Simulation summary

GeSi₂ (Imma) ((001) biaxial strain, ε = -3%) was studied in Tersoff (force field), where its volume equals 20 Å³/atom. AuNi₂Zn (Cmmm) was studied in PBEsol+DMFT, where its largest lasting moment of a d shell in the paramagnet equals 0.141 μB, its largest instantaneous moment of a d shell equals 0.961 μB and its mass enhancement of the quasiparticles equals 1.643. ordered Ba₀.₅Ca₀.₅S (R3̄m) was studied in PBEsol, where its lowest optical phonon at the zone centre (negative if imaginary) equals 107.2 cm⁻¹. Rb2CdF6 (Fm-3m) was studied in PBEsol, where its volume equals 18 Å³/atom. Within RPA@r2SCAN, La₂O (P4/mmm) (remark: doubtful: it includes the strain energy of another functional's geometry) is found to have a formation energy of -1.9 eV/atom. Ba2AgCu (P4/mmm) was studied in HSE06 (remark: doubtful), where its mean Fermi velocity equals 4.742 10⁵ m/s. Sr2CdI6 (C2/m) was studied in LDA (remark: doubtful: it includes the strain energy of another functional's geometry), where its formation energy equals -1.6 eV/atom. Within HSE06, ordered Hf₀.₅Zr₀.₅Mn₂ (F4̄3m) is found to have a magnetic moment of 1.8 μB/atom.